W_In + H near the interface of amorphous HfO<sub>2</sub> on amorphous In<sub>3</sub>GaZn<sub>2</sub>O<sub>8</sub>, 1.3 Å from interface 1 on the amorphous In<sub>3</sub>GaZn<sub>2</sub>O<sub>8</sub> side by hybrid DFT (HSE06) (remark: one site in one model; one charge is only metastable; the glass itself may hold the carrier; includes a wider rearrangement of the stack; this method missed its lab check) → (+2/+1) charge transition level above the VBM of amorphous In<sub>3</sub>GaZn<sub>2</sub>O<sub>8</sub> 2.37 eV
an O vacancy near the interface of amorphous Al2O3 on amorphous In3GaZn2O8, 1.3 Å into the amorphous In3GaZn2O8 from interface 1 by hybrid DFT (HSE06) (remark: one site in one model; one charge is only metastable; the glass itself may hold the carrier; a nearby site is lower; a lower state of another sort isn't counted; a lower structure may be missing; this method missed its lab check) → (+2/0) charge transition level above the VBM of amorphous In<sub>3</sub>GaZn<sub>2</sub>O<sub>8</sub> 2.75 eV